Simulation summary

CuAgPS4 (I-4) was studied in r2SCAN, where its D(E) averaged from about 0.2 eV below to about 0.2 eV above EF equals 0.642 states/eV per atom.
Within TPSS, Ti2SiCrC4 (P3m1) (remark: doubtful: the run may have ended in a false, metastable or unconverged electronic or spin state) is found to have a D(E) averaged from about 0.2 eV below to about 0.2 eV above EF of 0.581 states/eV per atom and a maximum local spin moment of 0.001 Bohr magnetons.
NiRu3W2 (Cm) was studied in HSE06, where its D(E) averaged from about 0.2 eV below to about 0.2 eV above EF equals 0.707 states/eV per atom.
RuAu4Cu3 (Pmmm) was studied in PBEsol, where its D(E) averaged from about 0.2 eV below to about 0.2 eV above EF equals 0.430 states/eV per atom.